First-principles data

| Crystal | System | Theory | Remark | Result |
|---|---|---|---|---|
| SiMe4 adsorbed on Si(111), with one H on each top Si atom | not dissociated, surface concentration 0.87E14 cm-2 | r²SCAN+rVV10 | - | closest-contact distance between adsorbate H and surface H atoms not bonded to each other 2.45 Å |
| dicobalt hexacarbonyl tert-butylacetylene adsorbed on β-Si3N4(0001) with 6.0 F and 6.0 NH per nm² | not dissociated, surface concentration 0.67E14 cm-2 | r²SCAN+rVV10 | - | closest-contact distance between adsorbate H and surface H atoms not bonded to each other 2.09 Å; largest Co-C bond length change upon adsorption 0.012 Å |
| adsorbed SiH3(NiPr2) on the NH-terminated TiN(111) surface, with NH groups occupying all of the next N positions | not dissociated, surface concentration 1.08E14 cm-2 | r²SCAN+rVV10 | an idealized termination | closest-contact distance between adsorbate H and surface H atoms not bonded to each other 2.08 Å |
| B2H6 adsorbed on dried amorphous SiO2, with strained, exposed Si and 1.4 free OH per nm² | coverage 0.69 per nm², intact | r²SCAN+rVV10 | one small patch, and a learned potential made the glass; the surface is metastable, as it has a lower form | closest-contact distance between adsorbate H and surface H atoms not bonded to each other 1.99 Å; largest B-H bond length change upon adsorption 0.010 Å |